DFT results

We ran r2SCAN molecular dynamics on one impact of a neutral 25 eV Kr atom on a-SiO2 bearing 4.1 Si–CH3 groups per nm² (normal incidence, trajectory passing 0.98 Å from a H atom 1.2 Å above the top and 1.54 Å from a H atom 1.4 Å above the top, slab at 0 K, depth measured down from the host's highest atom, negative above it) (remark: one trajectory, not a mean; a learned potential made the glass) and found that its projectile depth at 50.8 fs is -0.87 angstrom, its projectile depth at 64.5 fs is -0.25 angstrom, its projectile depth at 174.6 fs is 2.62 angstrom, its projectile depth at 349.4 fs is 3.03 angstrom, its projectile depth at 489.4 fs is 0.47 angstrom and its projectile depth at 668.7 fs is -2.82 angstrom.

We ran r2SCAN molecular dynamics on one impact of a neutral 25 eV Ar atom on bare TiN(100) surface (normal incidence, aimed 0.1 Å from the highest Ti atom, along a line passing 0.10 Å from Ti 0.2 Å below the top and 0.10 Å from N 2.2 Å below the top, slab at 0 K, depths measured down from the host's highest atom, negative above it) (remark: one trajectory, not a mean) and found that its projectile depth at 46.1 fs is -1.43 angstrom, its projectile depth at 63.2 fs is -2.04 angstrom, its projectile depth at 81.1 fs is -2.72 angstrom, its projectile depth at 97.6 fs is -3.37 angstrom, its projectile depth at 114.8 fs is -4.04 angstrom and its projectile depth at 131.7 fs is -4.69 angstrom.